B2 Br1 Co4 La3 Si2 (P4/mmm, tetragonal)
functional: r2SCAN meta-GGA
computed E_gap: 0.0 eV

Sc3Cu3Sb4 (I-43d)
functional: HSE06 hybrid DFT
computed E_gap: 0.6 eV

AgBe2AlO4 (R-3m)
functional: HSE06 hybrid DFT
computed E_gap: 3.5 eV

Be1 Ge1 Li2 Se4 (I-4, tetragonal)
functional: HSE06 hybrid DFT
computed E_gap: 2.8 eV